Calculated properties

At the PW91 level, 4H-zinc monosulfide (P6₃mc) (P63mc before relaxation) (remark: doubtful: it includes the strain energy of another functional's geometry) shows an energy relative to the R3m (form 1) structure of 0.40 meV/atom.